{"formula": "Sr6SnS8", "sg": "Fm-3m", "xc": "GGA-PBEsol", "hole effective mass (harmonic mean over directions) [mₑ]": 0.585, "arithmetic mean of the Voigt and Reuss shear moduli [GPa]": 28.90, "Hill Young's modulus E_H [GPa]": 72.16, "second-order elastic constant C11 [GPa]": 103.5, "second-order elastic constant C12 [GPa]": 19.92}
{"formula": "BaSrSbI", "sg": "R3m", "xc": "r2SCAN meta-GGA", "hole effective mass (harmonic mean over directions) [mₑ]": 0.680}
{"formula": "K3H2Br", "sg": "P-3m1", "xc": "PBEsol+D3(BJ)-ATM", "remark": "doubtful", "hole effective mass (harmonic mean over directions) [mₑ]": 2.500}
{"formula": "KGaSi", "sg": "P63/mmc", "xc": "rSCAN", "hole effective mass (harmonic mean over directions) [mₑ]": 0.166}
{"formula": "TlGa3Al2P6", "sg": "P3m1", "xc": "GGA-PBEsol", "hole effective mass (harmonic mean over directions) [mₑ]": 0.287, "arithmetic mean of the Voigt and Reuss shear moduli [GPa]": 43.57, "Hill Young's modulus E_H [GPa]": 110.4, "second-order elastic constant C11 [GPa]": 141.3, "second-order elastic constant C12 [GPa]": 52.38}
{"formula": "ordered MgS0.25Te0.75", "sg": "R3m", "xc": "r2SCAN meta-GGA", "hole effective mass (harmonic mean over directions) [mₑ]": 0.526}
{"formula": "dicadmium stannate", "sg": "C2/m", "xc": "SCAN+rVV10", "hole effective mass (harmonic mean over directions) [mₑ]": 1.519}
{"formula": "Cu2ZnSiSe2Te2", "sg": "Fmm2", "xc": "r2SCAN meta-GGA", "hole effective mass (harmonic mean over directions) [mₑ]": 0.237, "maximum phonon frequency at Γ (simulation cell) [cm⁻¹]": 371.4}
{"formula": "BaRaPd2O6", "sg": "P3m1", "xc": "r2SCAN meta-GGA", "remark": "doubtful", "hole effective mass (harmonic mean over directions) [mₑ]": 2.096}
{"formula": "BSi2P", "sg": "I-42d", "xc": "DFT-LDA", "hole effective mass (harmonic mean over directions) [mₑ]": 0.295}
{"formula": "SrHfP2O8", "sg": "P-3", "xc": "BLYP", "hole effective mass (harmonic mean over directions) [mₑ]": 2.211}
{"formula": "Rb2CdF2I2", "sg": "I4/mmm", "xc": "r2SCAN meta-GGA", "remark": "doubtful", "hole effective mass (harmonic mean over directions) [mₑ]": 1.645}
{"formula": "Cd2ZnSeTe2", "sg": "P3m1", "xc": "revTPSS", "hole effective mass (harmonic mean over directions) [mₑ]": 0.203}
{"formula": "Tl2Te5", "sg": "I4/m", "xc": "r2SCAN meta-GGA", "hole effective mass (harmonic mean over directions) [mₑ]": 0.302}
{"formula": "ordered LiTa1.5Nb1.5O8", "sg": "C2", "xc": "r2SCAN+D3(BJ)", "hole effective mass (harmonic mean over directions) [mₑ]": 1.883}
{"formula": "LaAuS2", "sg": "R-3m", "xc": "r2SCAN meta-GGA", "hole effective mass (harmonic mean over directions) [mₑ]": 0.668}